Computed values

## CuNbAl₂ [P4/mmm, tetragonal]
DFT (LDA) results
density of states within about 0.2 eV of the Fermi level: 0.270 states/eV per atom
mean Fermi velocity: 5.903 10⁵ m/s